Calculated properties

Task: estimate the r2SCAN+rVV10 result for As2STe2 (space group R-3m).
Answer: average electron effective mass 0.10 m0

Q: What does GGA-PBEsol give for Ba3RhC3N3 (space group P6_3/m) (at 6 GPa)?
A: The average electron effective mass is 0.71 m0.

Q: What does vdW-DF-cx give for CdTlN3O6 (space group R3)?
A: The average electron effective mass is 2.30 m0.

Q: What does GGA-PBEsol give for RbGeCl3 (space group Pmn2_1)?
A: The average electron effective mass is 0.89 m0.

Task: estimate the r²SCAN result for Mg2Pb2ZnSe5 (space group Imm2).
Answer: average electron effective mass 0.58 m0

Q: What does GGA-PBEsol give for NaBaTiBiO6 (space group F-43m) (-0.5% biaxial strain in the (001) plane) (remark: doubtful)?
A: The average electron effective mass is 0.36 m0.

Task: estimate the TASK result for W2MoSe4Te2 (space group P3m1) (+0.75% biaxial strain in the (0001) plane).
Answer: average electron effective mass 0.42 m0

Q: What does rev-vdW-DF2 give for InSeCl (space group P3m1)?
A: The average electron effective mass is 0.22 m0.

Q: What does TASK give for delafossite ScCuO2 (space group R-3m) (+4.5% biaxial strain in the (11-20) plane)?
A: The average electron effective mass is 0.75 m0.

Task: estimate the r²SCAN result for YGaCO (space group R-3m).
Answer: average electron effective mass 0.53 m0

Q: What does GGA-PBEsol give for Na2AlH5 (space group P4/mmm) (+2.4% biaxial strain in the (110) plane)?
A: The average electron effective mass is 0.43 m0.

Experiment gives SiC (P63mc) an electron mass of 0.36 m_e (4H, conductivity).
Task: estimate the r²SCAN result for 4H-SiC.
Answer: average electron effective mass 0.35 m0